{"formula": "Zn2GeVP4", "sg": "I-4", "case": "keeping the Zn2GeSiP4 lattice", "xc": "r²SCAN", "density of electronic states g(E) within roughly 0.2 eV on either side of the Fermi level [states/eV per atom]": 0.189, "near-E_F spin polarization [%]": 100, "maximum local spin moment [μ_B]": 1.084}
{"formula": "VTiNbS6", "sg": "Cm", "case": "-2.25% uniaxial strain along [010], other dimensions held", "xc": "r²SCAN+D3(BJ)", "density of electronic states g(E) within roughly 0.2 eV on either side of the Fermi level [states/eV per atom]": 0.190, "near-E_F spin polarization [%]": 45.32, "maximum local spin moment [μ_B]": 1.207}
{"formula": "BaNiCu2", "sg": "R-3m", "xc": "LDA", "density of electronic states g(E) within roughly 0.2 eV on either side of the Fermi level [states/eV per atom]": 0.575, "average electron speed at the Fermi level [10⁵ m/s]": 4.457}
{"formula": "Ti5C4N", "sg": "Immm", "case": "biaxial ε_∥ = +2.25%, (010) plane", "xc": "r²SCAN", "density of electronic states g(E) within roughly 0.2 eV on either side of the Fermi level [states/eV per atom]": 0.188, "E(ε) − E(0) [meV per atom]": 17.84, "direction-averaged in-plane stress σ_ip (positive for tension) [GPa]": 12.26}
{"formula": "Ni3Pd2CuSn2", "sg": "Pm", "xc": "WC", "density of electronic states g(E) within roughly 0.2 eV on either side of the Fermi level [states/eV per atom]": 0.538}
{"formula": "Mg3GaSn4", "sg": "Pmmm", "case": "biaxial ε_∥ = -0.5%, (001) plane", "xc": "LDA", "density of electronic states g(E) within roughly 0.2 eV on either side of the Fermi level [states/eV per atom]": 0.433}
{"formula": "La2PtPd", "sg": "Pmc2_1", "xc": "PBEsol", "density of electronic states g(E) within roughly 0.2 eV on either side of the Fermi level [states/eV per atom]": 0.658}
{"formula": "FeCo4In5", "sg": "P4/mmm", "case": "uniaxial [110] strain of +1.6%", "xc": "optPBE-vdW", "density of electronic states g(E) within roughly 0.2 eV on either side of the Fermi level [states/eV per atom]": 0.796, "near-E_F spin polarization [%]": -9.83, "maximum local spin moment [μ_B]": 2.156}